Crystal, Space group, Case, experiment, Functional, Remark, Result
SrNiO₃, R3̄m, -, -, HSE06 hybrid DFT, -, calculated VBM–CBM gap 0.0 eV
CaLu2O4, Cmcm, "Sb substituting for Ca, 1 in 4", -, DFT (PBEsol), -, net spin magnetisation per cell 1 μ_B; maximum local spin moment 0.172 μ_B
Ca₃Ni₄In₄(0 0 1) surface, I4̄3m, t_film = 11.5 Å, -, HSE06 hybrid DFT, doubtful: it includes the strain energy of another functional's geometry, specific surface energy 1.1 J/m²
Co₅IrCu₂Al₆, Pm, -, -, MACE-MPA-0 (machine-learned potential), -, ΔH_mix relative to Co₃CuAl₃ (R3m) and Ir₃CuAl₃ (R3m) -12.00 meV/atom
Au₇Ag₅, C2/m, "point defect Va_{Ag}[0] (next to 4 Ag and 8 Au), Au-rich limit, 36-atom supercell", -, DFT (PBEsol), -, ΔE_f 0.8 eV
rutile VO₂, P4₂/mnm, -, VO2 (P21/c): band gap 0.6 eV, GAM, -, calculated VBM–CBM gap 0.0 eV
ZrTi2Al5, I4/mmm, "Ge substituting for Al (next to 8 Al and 4 Zr), 1 in 25", -, r2SCAN+SOC, -, N(E) within ~0.4 eV of E_F 0.479 states/eV per atom
Sr₂Mg₅In₃, P4̄m2, -, -, r2SCAN meta-GGA, doubtful, N(E) within ~0.4 eV of E_F 0.479 states/eV per atom
TiV₅W₂, I4/mmm, -, -, DFT (PBEsol), -, N(E) within ~0.4 eV of E_F 1.380 states/eV per atom
Co5Pd3, P3m1, -, -, BEEF-vdW, -, net magnetization 1.2 μB per atom
La₂BiO₂, I4/mmm, "point defect Sr_{Bi}, 1 in every 5 substituted", -, SG4, doubtful: it includes the strain energy of another functional's geometry, ΔE_sub 1.5 eV
Mn₂CoAl, F4̄3m, "point defect W_{Co}, doped with 12.5% tungsten", -, HSE06 hybrid DFT, "doubtful: the moment doesn't fit the electron count, so bands are partly filled on this k-mesh", calculated energy separation between the highest filled and lowest empty states 0.000 eV; net spin magnetisation per cell 61.75 μ_B; maximum local spin moment 3.772 μ_B
ZnO₂, Pa3̄, "point defect Pd_{Zn}, 1 in every 16 substituted", -, optPBE-vdW, -, ΔE_sub 2.8 eV
PbSnS₂, P2₁/c, "point defect In_{Pb}, 1 in every 8 substituted", -, DFT-LDA, doubtful: it includes the strain energy of another functional's geometry, ΔE_sub 0.6 eV
Zr₄PtCu, P4/mmm, -, -, EAM (force field), -, frequency of the lowest Γ-point optical mode (negative values denote imaginary frequencies) 73.13 cm-1
AgInSeTe(0 1 0) surface, Cc, t_film = 4.4 Å, -, WC, -, calculated VBM–CBM gap 1.8 eV